| formula | symmetry | case | functional | result |
|---|---|---|---|---|
| Ag3SO4F | P-43m | at 16 GPa | PBEsol+D3(BJ) | lowest optical phonon at the zone centre (negative if imaginary) -75.71 cm⁻¹ |
| intermetallic Nb5Hf | C2/m | -1.5% uniaxial strain along [100] | PET-OMat-S (machine-learned potential) | lowest optical phonon at the zone centre (negative if imaginary) 94.51 cm⁻¹ |
| Al3GaO6 (aluminum gallium oxide) | Pc | - | PBEsol | lowest optical phonon at the zone centre (negative if imaginary) 164.2 cm⁻¹; mean electronic relative permittivity 3.736; long-wavelength refractive index (mean over directions) 1.933 |
| CoPdNi4 | Cmmm | +1.5% biaxial strain in the (001) plane | EAM (force field) | lowest optical phonon at the zone centre (negative if imaginary) 132.8 cm⁻¹ |
| Be2Cd2ZnHgS6 | Cm | +2.25% shear strain between [100] and [010] | r2SCAN | lowest optical phonon at the zone centre (negative if imaginary) 25.04 cm⁻¹; mean electronic relative permittivity 5.788; long-wavelength refractive index (mean over directions) 2.406 |
| Al4GeHfO10 | Amm2 | at 2.5 GPa | PET-MAD-S 1.6 (machine-learned potential) | lowest optical phonon at the zone centre (negative if imaginary) 125.4 cm⁻¹ |
| In4AlN5 | Imm2 | - | GFN1-xTB (tight binding) | lowest optical phonon at the zone centre (negative if imaginary) 60.62 cm⁻¹ |
| ScZrN2 (scandium zirconium nitride) | P4/mmm | -1.5% uniaxial strain along [110] | optB88-vdW | lowest optical phonon at the zone centre (negative if imaginary) 235.2 cm⁻¹ |
| Cd2Zn3S2Te3 | R3m | - | PET-MAD-S 1.6 (machine-learned potential) | lowest optical phonon at the zone centre (negative if imaginary) 24.37 cm⁻¹; mean lattice thermal conductivity at 300 K 3.268 W/(m K); lattice thermal conductivity across the c axis at 300 K 3.738 W/(m K); lattice thermal conductivity along the c axis at 300 K 2.326 W/(m K); mean lattice thermal conductivity at 300 K with a single isotope of each element 3.324 W/(m K) |
| intermetallic MnFe2Al | Fm-3m | on the lattice of MnFe2Ga | r2SCAN | lowest optical phonon at the zone centre (negative if imaginary) 157.9 cm⁻¹ |
| intermetallic Cu2Al | P2_1/m | - | PBEsol | lowest optical phonon at the zone centre (negative if imaginary) 71.04 cm⁻¹ |
| Al3P2As | I-4m2 | - | r2SCAN | lowest optical phonon at the zone centre (negative if imaginary) 117.3 cm⁻¹; mean lattice thermal conductivity at 300 K 55.38 W/(m K); lattice thermal conductivity across the c axis at 300 K 63.26 W/(m K); mean lattice thermal conductivity at 300 K with a single isotope of each element 55.38 W/(m K) |
| intermetallic MgTiIrTl | F-43m | - | LDA | lowest optical phonon at the zone centre (negative if imaginary) 131.5 cm⁻¹ |
| intermetallic V2Al | Cmcm | +3% biaxial strain in the (010) plane | r2SCAN | lowest optical phonon at the zone centre (negative if imaginary) 128.7 cm⁻¹ |
| intermetallic HfGa2 | Cmcm | - | r2SCAN | lowest optical phonon at the zone centre (negative if imaginary) 72.48 cm⁻¹ |
| ScZnAlO4 (scandium zinc aluminum oxide) | R3m | -2.4% uniaxial strain along [0001] | PBEsol | lowest optical phonon at the zone centre (negative if imaginary) 109.8 cm⁻¹; mean lattice thermal conductivity at 300 K 15.01 W/(m K); lattice thermal conductivity across the c axis at 300 K 17.71 W/(m K); lattice thermal conductivity along the c axis at 300 K 9.620 W/(m K); mean lattice thermal conductivity at 300 K with a single isotope of each element 15.26 W/(m K) |